1. a-InGaZnO4 (cooling rate 270 K/ps), O atom (bonded to 2 In and 1 Zn at 1.92 to 2.20 Å), undefected host, quenched structure no. 1: r2SCAN (remark: such values missed their lab check; a learned potential made the glass) oxygen-17 quadrupolar coupling C_Q 3.86 MHz, electric field gradient asymmetry parameter 0.77
2. anatase TiO2 (I41/amd), Zn on Ti's site: r2SCAN (remark: this charge state isn't settled) Bader charge of the Zn atom in charge state +4 1.43 e, Bader charge of the Zn atom in charge state +3 1.45 e, Bader charge of the Zn atom in charge state +1 1.42 e, Bader charge of the Zn atom in charge state -2 1.44 e
3. an isolated pair of neutral Pd and Sn atoms, lowest electronic state found, spin-unrestricted: scalar-relativistic r²SCAN number of spin-up minus spin-down electrons with the atoms 1.5 Å apart 2, number of spin-up minus spin-down electrons with the atoms 1.6 Å apart 0.00, number of spin-up minus spin-down electrons with the atoms 1.8 Å apart 0.00, number of spin-up minus spin-down electrons with the atoms 2 Å apart 0.00, number of spin-up minus spin-down electrons with the atoms 2.2 Å apart 0.00
4. gaseous MoF3(NH2), name: amidotrifluoromolybdenum: CCSD(T)//ωB97X-D3(BJ) (remark: not checked against measurements; spin-contaminated) vertical electron affinity (VEA) 0.54 eV
5. reaction Ni(iPr-amd)2(g) + 2/3 Si3H8(g) → NiSi2(s) + 2 CH3CH(CH3)NCCH2(g) + 2 CH3CN(g) + C2H2(g) + 20/3 H2(g), iPr-amd: N,N'-diisopropylacetamidinate: r²SCAN+rVV10//rev-vdW-DF2 (remark: this method missed its lab check, putting depositions too far uphill) ΔE_rxn (electronic) 7.97 eV, reaction free energy at 200 °C with each gas at 1 bar -0.25 eV, reaction free energy at 300 °C with each gas at 1 bar -1.67 eV, reaction free energy at 400 °C with each gas at 1 bar -3.10 eV
6. gaseous TeH(OEt), name: ethoxohydridotellurium: ωB97X-D3(BJ) Te–H distance (center to ligand) 1.660 angstrom, internuclear separation R(Te–O) 1.950 angstrom, H–Te–O interatomic angle 95 °
7. NF3 on Si(100)-(2×1) bearing an OH–H pair on every dimer in the same-side (non-alternating) arrangement along the row, not dissociated, surface concentration 0.85E14 cm-2: HSE06-D3//r²SCAN+rVV10 (remark: not checked against measurements; at best metastable, as a reacted form is lower in r2SCAN+rVV10) adsorption energy E_ads (negative = exothermic) -0.11 eV
8. the reaction CH2CHC* → CHCHC* + H* on Mo/N-terminated β-Mo2N(001): RPBE//rev-vdW-DF2 (remark: not checked against measurements; the program warned about an electronic state) reaction energy with each species adsorbed separately 0.78 eV
9. wurtzite ZnO (P6_3mc), oxygen-vacancy-assisted migration of oxygen-site fluorine, path: the lowest for long-range travel within one plane, charge +1: r2SCAN (remark: a rival form or path lies close; not checked against measurements) migration barrier at a hydrostatic volumetric strain of -1.5% 2.541 eV, migration barrier at a hydrostatic volumetric strain of +1.5% 2.198 eV, migration barrier Em (ε_biaxial = +2%, (001) plane) 2.157 eV, activation energy for migration in the most favorable orientation, uniaxially stressed along [100] to -1% strain 2.378 eV, activation energy for migration in the most favorable orientation, uniaxially stressed along [100] to +1% strain 2.338 eV
10. amorphous SiO2 with 4.1 OH per 100 Å² of surface, reaction O-H* + Ru(tmm)(CO)3 → O-Ru(CO)3(tmm·H)* (Ru(tmm)(CO)3 = tricarbonyl(trimethylenemethane)ruthenium) at a full inhibitor layer of butanoic acid (bound by nPrCOOH + OH* → C4H7O2* + H2O; 3.4 per nm²), 1.45 nm² supercell: r²SCAN+rVV10 (remark: not checked against measurements; one patch of a glass that a learned potential made; the slab has a lower form) reaction energy from the separated reactants to the adsorbed products 0.78 eV
11. amorphous Al2O3 with 7.2 OH per 100 Å² of surface, (dimethylamino)trimethylsilane adsorbed, 1.11 nm² surface unit cell, gas-phase pressure of 10 Pa: transition-state theory on r²SCAN+rVV10 (remark: not checked against measurements; one patch of a glass that a learned potential made; the slab has a lower form) log10 of the equilibrium fractional coverage by the intact molecule at 250 °C, ignoring reactions -5.9
12. wurtzite GaN (P6_3mc), H_N, neutral, off-site H, vacancy–interstitial-like, defect concentration 1×10²⁰ cm⁻³: PBEsol (partly with r²SCAN force constants) + T-matrix and Boltzmann transport (remark: the same calculation in r2SCAN missed its lab check; from a small supercell, whose images affect the defect strongly) 300 K lattice thermal conductivity k⊥c 79.7 W m⁻¹ K⁻¹, lattice contribution to the thermal conductivity in the c direction at 300 K 77.9 W m⁻¹ K⁻¹
13. boron–iridium neutral-atom pair in isolation, lowest electronic state found, relative to the separated-atom limit: scalar-relativistic CCSD(T) (remark: not checked against measurements; lacks spin-orbit coupling, which matters here) interaction energy ΔE_int at 0.7 Å 192.7 eV, interaction energy ΔE_int at 0.8 Å 112.7 eV, interaction energy ΔE_int at 0.9 Å 64.99 eV, interaction energy ΔE_int at 1 Å 35.97 eV, interaction energy ΔE_int at 1.1 Å 18.79 eV, interaction energy ΔE_int at 1.2 Å 8.468 eV
14. the asymmetric 25.3° tilt grain boundary about [0001], (1 -1 0 0)/(7 -4 -3 0) in hcp Ru: LAK + Landauer transport (remark: the same calculation in r2SCAN missed its lab check) specific resistance 0.857 fΩ m², electron reflection coefficient R (mean), (1 -1 0 0) side incidence 54.2 %, electron reflection coefficient R (mean), (7 -4 -3 0) side incidence 56.4 %, G/A (Landauer) 0.6450 ×10¹⁵ S/m²
15. amorphous WO3 surface bearing 4.1 OH groups per square nanometer, a model of the native oxide on W metal, reaction O-H* + Ru(EtCp)2 → O-Ru(EtCp)* + EtCpH (Ru(EtCp)2 = bis(ethylcyclopentadienyl)ruthenium) at a full inhibitor layer of acetic acid (bound by AcOH + OH* → C2H3O2* + H2O; 3.4 per nm²), 1.46 nm² supercell: optB88-vdW//r²SCAN+rVV10 (remark: not checked against measurements; from a constrained structure, not a true saddle; one patch of a glass that a learned potential made) transition-state level, with the zero of energy at the separated reactants 1.57 eV, activation barrier from the adsorbed state 2.76 eV, increase in TS energy caused by the inhibitor, relative to the uninhibited surface, each at its best site 1.96 eV
16. antipolar o-ZrO2 (211) film (Pbca, freestanding, 5 cation layers thick), bare slab, Miller indices for a 10.1 × 5.3 × 5.1 Å cell: r²SCAN+rVV10 (remark: the same calculation in HSE06 missed its lab check; the k-mesh can miss a band edge) ionisation energy from the bulk band edge (mean of both faces) 7.42 eV